Computed values

| crystal | space group | system | theory | remark | result |
|---|---|---|---|---|---|
| HgSnSe | P21/m | on the lattice of HgGeSe | r2SCAN | - | electronic density of states near the Fermi level (within about 0.2 eV) 0.151 states/eV per atom |
| Sr2IrPt | R3m | on the lattice of Sr2IrNi | r2SCAN | - | electronic density of states near the Fermi level (within about 0.2 eV) 0.974 states/eV per atom; mean carrier speed at the Fermi energy 3.433 10⁵ m/s |
| TaWAs2 | Imm2 | - | AM05 | - | electronic density of states near the Fermi level (within about 0.2 eV) 0.434 states/eV per atom |
| Ca2PdAu3In2 | P3m1 | - | PBEsol | - | electronic density of states near the Fermi level (within about 0.2 eV) 0.473 states/eV per atom |
| AuCuIn2Bi4 | P3m1 | +1% isotropic strain within the (0001) plane | N12 | - | electronic density of states near the Fermi level (within about 0.2 eV) 0.515 states/eV per atom |
| BaRh3Zn2 | P6/mmm | -1.2% isotropic strain within the (0001) plane | vdW-DF-C09 | doubtful: the average over energy may be far from the value at the Fermi level itself, and can even change the other way | electronic density of states near the Fermi level (within about 0.2 eV) 1.149 states/eV per atom |
| WCo3Si5 | I-4m2 | under biaxial strain of +1.6% in the (001) plane, other dimensions fixed | MS-B86bl | - | electronic density of states near the Fermi level (within about 0.2 eV) 0.280 states/eV per atom |
| B2 CoSi | - | -4.5% isotropic strain within the (001) plane | r2SCAN | doubtful | electronic density of states near the Fermi level (within about 0.2 eV) 0.381 states/eV per atom; mean carrier speed at the Fermi energy 4.766 10⁵ m/s; E_strain 19.48 meV atom⁻¹ |
| Pd5AuSb | P4/mmm | - | MS-PBEl | - | electronic density of states near the Fermi level (within about 0.2 eV) 0.543 states/eV per atom |
| RuPt2PdSi4 | Pm | - | BLYP | - | electronic density of states near the Fermi level (within about 0.2 eV) 0.262 states/eV per atom |
| W3CrB4 | Imm2 | under uniaxial strain of -0.75% in the [100] direction | PBEsol | - | electronic density of states near the Fermi level (within about 0.2 eV) 0.432 states/eV per atom; E_strain 0.852 meV atom⁻¹; σ (uniaxial, tension positive) -3.489 GPa |
| CoNiFeCu | Pmm2 | -1.5% biaxial strain in the (001) plane | PBEsol | - | electronic density of states near the Fermi level (within about 0.2 eV) 0.784 states/eV per atom; spin polarisation of the electronic states near the Fermi level -54.09 %; largest atomic spin magnetic moment 2.517 Bohr magnetons; E_strain 6.161 meV atom⁻¹; average in-plane stress (tensile positive) -6.082 GPa |
| Y2Pt2In | P4/mbm | -1.5% biaxial strain in the (001) plane | PBEsol+D3(BJ)+SOC | doubtful | electronic density of states near the Fermi level (within about 0.2 eV) 0.634 states/eV per atom |
| Sc4TiCd5 | P4/mmm | under biaxial strain of +1% in the (110) plane, other dimensions fixed | r2SCAN | - | electronic density of states near the Fermi level (within about 0.2 eV) 0.787 states/eV per atom; spin polarisation of the electronic states near the Fermi level 2.40 %; largest atomic spin magnetic moment 1.167 Bohr magnetons |
| Mo2GaC MAX phase | P63/mmc | -2.4% uniaxial strain along [0001] | MS0 | - | electronic density of states near the Fermi level (within about 0.2 eV) 0.519 states/eV per atom; E_strain 1.462 meV atom⁻¹; σ (uniaxial, tension positive) -3.991 GPa |
| Hf3Pt | Cmcm | - | r2SCAN | - | electronic density of states near the Fermi level (within about 0.2 eV) 1.031 states/eV per atom; arithmetic mean of the Voigt and Reuss shear moduli 32.27 GPa; E_Hill 89.47 GPa; ν_VRH 0.386; polycrystalline longitudinal elastic wave velocity vl 3.442 km/s; S-wave velocity of the polycrystalline material 1.482 km/s |
| Ca2Fe2Ge2C | C2/m | - | LDA | - | electronic density of states near the Fermi level (within about 0.2 eV) 0.458 states/eV per atom |
| Ru5Rh3 | Im-3m | - | AM05 | - | electronic density of states near the Fermi level (within about 0.2 eV) 1.983 states/eV per atom; spin polarisation of the electronic states near the Fermi level -3.63 %; largest atomic spin magnetic moment 0.251 Bohr magnetons |
| V4W | R-3m | - | LDA | - | electronic density of states near the Fermi level (within about 0.2 eV) 1.440 states/eV per atom |
| VCuZn2 | P4/mmm | - | N12 | not the ground state | electronic density of states near the Fermi level (within about 0.2 eV) 0.919 states/eV per atom; mean carrier speed at the Fermi energy 2.636 10⁵ m/s; spin polarisation of the electronic states near the Fermi level -24.58 %; arithmetic mean of the Voigt and Reuss shear moduli 54.94 GPa; E_Hill 141.9 GPa; C11 152.7 GPa |
| Y5NiSe4 | I4/m | +1.6% biaxial strain in the (001) plane | PBEsol | - | electronic density of states near the Fermi level (within about 0.2 eV) 0.696 states/eV per atom; E_strain 6.727 meV atom⁻¹; average in-plane stress (tensile positive) 2.783 GPa |
| V6NO | R-3 | on the lattice of Ti6NO | LDA | - | electronic density of states near the Fermi level (within about 0.2 eV) 1.232 states/eV per atom |
| Cu3Au-type TiIr3 | - | under an applied pressure of 2 GPa | BEEF-vdW | - | electronic density of states near the Fermi level (within about 0.2 eV) 0.730 states/eV per atom; mean carrier speed at the Fermi energy 4.578 10⁵ m/s; arithmetic mean of the Voigt and Reuss shear moduli 172.2 GPa; E_Hill 431.8 GPa; C11 439.9 GPa; C12 218.9 GPa |
| SrAgO2 | P4/mmm | - | LAK | - | electronic density of states near the Fermi level (within about 0.2 eV) 0.161 states/eV per atom; mean carrier speed at the Fermi energy 8.102 10⁵ m/s |
| Cr2PtB2 | Immm | using the Cr2NiB2 cell parameters | vdW-DF-cx | - | electronic density of states near the Fermi level (within about 0.2 eV) 0.627 states/eV per atom |
| AgAuGa8 | C222 | - | MS2 | doubtful | electronic density of states near the Fermi level (within about 0.2 eV) 0.379 states/eV per atom |
| Al2F3 | C2/m | - | r2SCAN | - | electronic density of states near the Fermi level (within about 0.2 eV) 0.050 states/eV per atom |
| Mg4ZnGa | P4/mmm | - | r2SCAN | - | electronic density of states near the Fermi level (within about 0.2 eV) 0.335 states/eV per atom |
| Sr2NiO2ClI | I4mm | - | LDA | - | electronic density of states near the Fermi level (within about 0.2 eV) 0.553 states/eV per atom; spin polarisation of the electronic states near the Fermi level -65.91 %; largest atomic spin magnetic moment 0.623 Bohr magnetons |
| In3Ag2Co2Sb3 | P3m1 | at 2 GPa | r²SCAN+SOC | - | electronic density of states near the Fermi level (within about 0.2 eV) 0.485 states/eV per atom |
| Ga3P2As | Immm | - | r2SCAN | - | electronic density of states near the Fermi level (within about 0.2 eV) 0.495 states/eV per atom |
| B19 MoRh | - | - | WC | - | electronic density of states near the Fermi level (within about 0.2 eV) 0.799 states/eV per atom; mean carrier speed at the Fermi energy 5.034 10⁵ m/s |